DFT (r2SCAN) predicts that orthorhombic Ta2MoN3(010) (Pmc2_1, #26) (8.9 Å thin film) has an average nearest-neighbor distance of 2.021 Å, a film thickness (nucleus to nucleus) of 8.034 Å and a min. internuclear distance of 1.968 Å.

DFT-LDA predicts that a sheet of W2S3Te (C2/m) (4 layers) has a CBM depth below vacuum of 3.80 eV.

hybrid DFT (HSE06) gives a Zn_Ni center in D011 nickel trialuminide (substitution level 1/8) a substitution energy of 2.32 eV.

DFT (r2SCAN) predicts that the (110) surface of Sc8PdCu2 (C2/m) (13.4 Å film) has a work function Φ of 3.09 eV.

Stillinger-Weber (force field) gives orthorhombic ordered Cd0.6Hg0.4Se (Imm2, #44) a volume per atom of 27.9 Å3/atom.

hybrid DFT (HSE06) predicts that a neutral S vacancy (site 2 of 7) in In2Sn3S7 (P21/m) (48-atom cell, from the pure elements) has a formation energy E_f of 1.46 eV.

hybrid DFT (HSE06) predicts that a V_Ga^{×} center in rhombohedral GaSb (gallium antimonide) (R-3m, #166) (28 atoms per supercell) has a calculated largest spacing between adjacent energy levels near the Fermi level of 0.226 eV and a calculated HOMO-LUMO energy gap ΔE_HL of 0.000 eV. Measurements on undoped GaSb (F-43m) find a band gap of 0.73 eV (298 K).

hybrid DFT (HSE06) predicts that tetragonal MgZrNi2Bi2(110) (I-42d, #122) (8.7 Å thin film) has a VBM depth below vacuum of 4.01 eV.